[r2SCAN+rVV10] (101) surface of α-cristobalite SiO₂ with a single-silanol density of 4.9 nm⁻², Hf atom (in Cl3H2HfO3Si; bonded to O and 3 Cl, and to O of the surface) of the adsorbed product of the step Si-O-H* + HfCl4 → Si-O-HfCl3* + HCl (earlier: SiCl4 binds at O-H and loses Cl as HCl, then H2O replaces the grafted group's Cl with OH, releasing HCl (three times)), surface concentration Γ = 0.61 nm⁻² (remark: the product may have lower forms): interatomic distance between bonded Hf and O atoms = 1.90 Å, min. Hf-Cl bond distance = 2.33 Å, d_max(Hf–Cl) = 2.40 Å, length of the Hf-O bond to the substrate = 2.31 Å, height along the surface normal, measured from the adsorbate-free slab's topmost heavy atom = 2.2 Å